| formula | space group | method | ρ [g cm⁻³] | ΔE vs. competing phases [meV/atom] |
|---|---|---|---|---|
| BaLaCuTiO6 | Pma2 | r2SCAN+U | 6.55 | 14 |